Computed values

According to TASK, a Ga vacancy near the interface of Al2O3 on Ga-terminated GaAs(001) (3.2 Å into the GaAs from interface 1, the upper cation-terminated (001) face of GaAs against Al2O3, at a site bonded to 4 As) (remark: one site in one model; includes a wider rearrangement of the stack; the defect moves or rebonds away from this site; not converged with the cell's size; the same calculation in HSE06 missed its lab check) has an Et − Ev (+3/+1), GaAs of 0.02 eV and an Et − Ev (+1/-3), GaAs of 0.82 eV.